Simulation summary

Within r2SCAN, NbGeSe [P4/nmm] (remark: doubtful: the cells may differ in a second way, such as a distortion that only some of them made, so their differences needn't come from the stated change) is found to have a mean density of states in a window of roughly ±0.4 eV centred on E_F of 0.446 states/eV per atom. Within r2SCAN, Sc4TiVPt6 [C2/m] is found to have a mean density of states in a window of roughly ±0.4 eV centred on E_F of 0.648 states/eV per atom, a spin polarisation in the vicinity of the Fermi level of 6.89 % and a largest local spin magnetic moment μ_spin of 2.612 μB. Within r2SCAN, Lu₂HfIr₃Co₃In₃ [Imm2] (remark: not the ground state) is found to have a mean density of states in a window of roughly ±0.4 eV centred on E_F of 0.532 states/eV per atom, a spin polarisation in the vicinity of the Fermi level of -10.42 %, a maximum zone-centre vibrational frequency of the computational cell of 190.0 cm^-1, a largest local spin magnetic moment μ_spin of 1.321 μB and an excess enthalpy over a mechanical mixture of F-43m LuIrCoIn and F-43m HfIrCoIn of -39.51 meV per atom. Within r²SCAN+rVV10, MoAuSe4 [P2/m] is found to have a mean density of states in a window of roughly ±0.4 eV centred on E_F of 0.464 states/eV per atom. Within HSE06, SrMg₂InGa [Fmm2] is found to have a mean density of states in a window of roughly ±0.4 eV centred on E_F of 0.420 states/eV per atom and a maximum zone-centre vibrational frequency of the computational cell of 241.5 cm^-1. Ti₈FeRuPd₂ [I4/mmm] was studied in LDA, where its mean density of states in a window of roughly ±0.4 eV centred on E_F equals 0.893 states/eV per atom. Ti₂IrPtGe₂ [P-4m2] was studied in HSE06, where its mean density of states in a window of roughly ±0.4 eV centred on E_F equals 0.689 states/eV per atom. Within HLE17, SnCSi₆ [Cm] is found to have a mean density of states in a window of roughly ±0.4 eV centred on E_F of 0.095 states/eV per atom. Within LDA, Bi₂Pd [C2/m] is found to have a mean density of states in a window of roughly ±0.4 eV centred on E_F of 0.433 states/eV per atom. Within r²SCAN+D3(BJ), Ca₆InGaO₂ [Fm-3m] is found to have a mean density of states in a window of roughly ±0.4 eV centred on E_F of 0.517 states/eV per atom. Within GFN1-xTB (tight binding), MgTi2O4 [Fd-3m] (+2% uniaxial strain along [001]) is found to have a mean density of states in a window of roughly ±0.4 eV centred on E_F of 1.109 states/eV per atom, a strain energy per atom of 0.521 meV per atom and an axial stress under uniaxial loading (tensile positive) of 0.905 GPa. W₃Te₄ [P6₃/m] was studied in PBEsol, where its mean density of states in a window of roughly ±0.4 eV centred on E_F equals 0.575 states/eV per atom. Ca₈SnGeP₂ [I4/mmm] (at 3 GPa) was studied in r²SCAN+SOC, where its mean density of states in a window of roughly ±0.4 eV centred on E_F equals 0.347 states/eV per atom. InGaO2 [R-3m] was studied in HSE06, where its mean density of states in a window of roughly ±0.4 eV centred on E_F equals 0.032 states/eV per atom. PtPdCo₂ [Cmmm] was studied in PBEsol, where its mean density of states in a window of roughly ±0.4 eV centred on E_F equals 1.194 states/eV per atom, its spin polarisation in the vicinity of the Fermi level equals -64.51 %, its maximum zone-centre vibrational frequency of the computational cell equals 266.4 cm^-1 and its largest local spin magnetic moment μ_spin equals 1.865 μB. Pd₆In₃Tl₂Ga [Cmmm] was studied in HSE12s, where its mean density of states in a window of roughly ±0.4 eV centred on E_F equals 0.276 states/eV per atom.